DFT results

| crystal | space group | system | method | remark | result |
|---|---|---|---|---|---|
| wurtzite GaN | - | N–N defect pair (N_i–N_i), charge 0, C1 symmetry, local vibrational mode: the 5th highest of 7 found about its light atoms, shared by the defect's N and N, in a phonon gap | r2SCAN | - | share of the mode's kinetic energy (on the other of the defect's two N) 0.40; share of the mode's kinetic energy (on a nearby N) 0.30; share of the mode's kinetic energy (on one of the defect's two N) 0.12; share of the mode's kinetic energy (on a Ga 2.03 Å from the defect's N) 0.04; angle of the motion from the c axis (for the other of the defect's two N) 68 degrees |
| bixbyite In2O3 | Ia-3 | Mo on In's site next to N on O's site, charge +1, C1 symmetry, local vibrational mode: the 2nd highest of 2, in a phonon gap | r2SCAN | may lie within the host's longitudinal optical band | share of the mode's kinetic energy (on the defect's N) 0.14; share of the mode's kinetic energy (on a Mo 1.78 Å from the defect's N) 0.14; share of the mode's kinetic energy (on a nearby O) 0.09; share of the mode's kinetic energy (on an In 2.44 Å from the defect's N) 0.03 |